Simulation summary

r2SCAN gives tetragonal ditungsten boride (W2B) in I4/m, no. 87 a formation energy per atom of -0.27 eV atom⁻¹. In the lab, W2B (I4/mcm) shows a formation enthalpy of -87 kJ/mol (single crystal).

r²SCAN+U gives orthorhombic Fe4O5 in Cmcm, no. 63 a formation energy per atom of -1.54 eV atom⁻¹.

r2SCAN predicts that Ca2AlTiO5 in Ima2 has a formation energy per atom of -3.26 eV atom⁻¹.

r2SCAN predicts that orthorhombic HfTi2N in Cmmm, no. 65 has a formation energy per atom of -1.12 eV atom⁻¹.